Calculated properties

DFT-PBEsol run on isolated Ir adatom at an Ni-alloyed B-type step edge on Ir(111) (Ni in alternate edge sites) (remark: the same calculation in r2SCAN+rVV10 missed its lab check on barriers; the adatom is metastable, as it's lower once it enters or rearranges the surface; the added element's arrangement is assumed) finished: upper-terrace surface diffusion activation energy, hop mechanism = 0.412 eV, hopping activation energy along the base of the step = 0.913 eV, descent saddle-point energy for the hop mechanism, relative to the upper-edge adsorption site = 0.985 eV, Ehrlich–Schwoebel barrier for hopping (step-descent saddle energy minus terrace saddle energy) = 0.280 eV, step-edge exchange barrier for downward transport, referenced to the adatom at the upper edge = 0.416 eV, ES barrier for descent by exchange, E_saddle(step) − E_saddle(terrace) = -0.289 eV
r²SCAN+rVV10 run on single Cu adatom at a close-packed Cu(100) step with Zn occupying half of the edge sites in alternation (remark: this method missed its lab check on barriers; the added element's arrangement is assumed) finished: upper-terrace surface diffusion activation energy, hop mechanism = 0.625 eV, hopping activation energy along the base of the step = 0.404 eV, descent saddle-point energy for the hop mechanism, relative to the upper-edge adsorption site = 0.883 eV, Ehrlich–Schwoebel barrier for hopping (step-descent saddle energy minus terrace saddle energy) = 0.367 eV, step-edge exchange barrier for downward transport, referenced to the adatom at the upper edge = 0.392 eV, ES barrier for descent by exchange, E_saddle(step) − E_saddle(terrace) = -0.124 eV
r²SCAN+rVV10 run on isolated Ru adatom at the A step of stepped Ru(0001), the step having a square microfacet and Cu in every third edge site (remark: this method missed its lab check on barriers; the program warned about an electronic state; the slab's magnetism may be an artefact; the added element's arrangement is assumed) finished: upper-terrace surface diffusion activation energy, hop mechanism = 0.663 eV, Ehrlich–Schwoebel barrier for hopping (step-descent saddle energy minus terrace saddle energy) = 0.580 eV, ES barrier for descent by exchange, E_saddle(step) − E_saddle(terrace) = 0.138 eV
RPBE run on single Mo adatom at a close-packed Mo(110) step with Ta occupying half of the edge sites in alternation (remark: the same calculation in r2SCAN+rVV10 missed its lab check on barriers; the added element's arrangement is assumed) finished: upper-terrace surface diffusion activation energy, hop mechanism = 0.681 eV, hopping activation energy along the base of the step = 0.653 eV, descent saddle-point energy for the hop mechanism, relative to the upper-edge adsorption site = 1.964 eV, Ehrlich–Schwoebel barrier for hopping (step-descent saddle energy minus terrace saddle energy) = 1.504 eV, step-edge exchange barrier for downward transport, referenced to the adatom at the upper edge = 0.782 eV, ES barrier for descent by exchange, E_saddle(step) − E_saddle(terrace) = 0.321 eV
r²SCAN+rVV10 run on stepped Rh(100) with a close-packed step and a single Rh adatom (remark: this method missed its lab check on barriers; the program warned about an electronic state; the slab's magnetism may be an artefact) finished: upper-terrace surface diffusion activation energy, hop mechanism = 0.971 eV, hopping activation energy along the base of the step = 0.764 eV, descent saddle-point energy for the hop mechanism, relative to the upper-edge adsorption site = 1.359 eV, Ehrlich–Schwoebel barrier for hopping (step-descent saddle energy minus terrace saddle energy) = 0.501 eV, step-edge exchange barrier for downward transport, referenced to the adatom at the upper edge = 1.030 eV, ES barrier for descent by exchange, E_saddle(step) − E_saddle(terrace) = 0.172 eV